First-principles data

Within DFT (r2SCAN), the Σ49 (853)[-111] symmetric tilt grain boundary in fcc Cu is found to have a largest interstitial void radius, measured to the nearest nucleus of 1.98 Å.

Within DFT (r2SCAN), the (41-53) twin boundary of WC (WC structure) is found to have a largest interstitial void radius, measured to the nearest nucleus of 2.00 Å.

the [1-10] symmetric tilt grain boundary with (3 3 10) boundary plane in C11b MoSi<sub>2</sub> was studied in DFT (r2SCAN), where its largest interstitial void radius, measured to the nearest nucleus equals 2.15 Å.

Ru (hcp) bicrystal with a (10-14) symmetric tilt boundary, rotation axis [1-210] was studied in DFT (r2SCAN), where its largest interstitial void radius, measured to the nearest nucleus equals 2.12 Å.

Within DFT (r2SCAN), the Σ13 (320)[001] symmetric tilt grain boundary in rock-salt TaC is found to have a largest interstitial void radius, measured to the nearest nucleus of 2.27 Å.

Within DFT (r2SCAN), the Σ19 (532)[-111] symmetric tilt grain boundary in rock-salt MgO is found to have a largest interstitial void radius, measured to the nearest nucleus of 2.16 Å.

the asymmetric 43.2° grain boundary (5 -8 4)/(-10 -2 1) (Σ35) in L12 Al3Li was studied in DFT (r2SCAN), where its largest interstitial void radius (void center to nearest nucleus) equals 2.28 Å.

the asymmetric 22.6° grain boundary (13 -11 3)/(7 13 -9) (Σ13) in fcc Ir was studied in DFT (r2SCAN), where its largest interstitial void radius (void center to nearest nucleus) equals 2.28 Å.

the asymmetric 41.0° grain boundary (1 -11 7)/(3 -3 1) (Σ57) in fluorite CoSi2 was studied in DFT (r2SCAN), where its largest interstitial void radius (void center to nearest nucleus) equals 2.30 Å.

the Σ = 9 (771)_1/(-5-57)_2 asymmetrical tilt boundary about [1-10] in f.c.c. rhodium was studied in DFT (r2SCAN), where its largest interstitial void radius, measured to the nearest nucleus equals 2.08 Å.

the Σ11(332)[1-10] STGB in bcc Mo was studied in DFT (r2SCAN), where its largest interstitial void radius, measured to the nearest nucleus equals 2.00 Å.

the Σ87 (11 -7 2)[11-2] symmetric tilt grain boundary in bcc Ta was studied in DFT (r2SCAN) (remark: may depend on the cell's size), where its largest interstitial void radius, measured to the nearest nucleus equals 2.11 Å.